Computed values

r²SCAN run on rhombohedral RbK2BiI6 [R3], Ba atom occupying a K lattice site (site 1 of 2), substitution level 1/8 finished: lattice parameter a = 8.727 Å, c-axis lattice parameter = 23.06 Å, avg. dopant–NN distance (6 neighbors) = 3.465 Å, volumetric strain based on volume per atom = 0.996 %
PBEsol run on tetragonal ZrWN [P4/nmm], P atom occupying a N lattice site, substitution level 1/8 finished: substitution energy = 1.94 eV
HSE06 run on cubic YScInAl [F-43m], neutral Y vacancy, 32-atom simulation cell, with respect to the elemental phases (remark: doubtful: it includes the strain energy of another functional's geometry) finished: defect formation energy = 0.88 eV
SOGGA run on trigonal Ba3MnSn2O9 [P-3m1], Bi atom occupying a Sn lattice site, substitution level 1/4 finished: total spin magnetic moment of the cell = 6.921 Bohr magnetons, largest on-site spin moment = 2.946 Bohr magnetons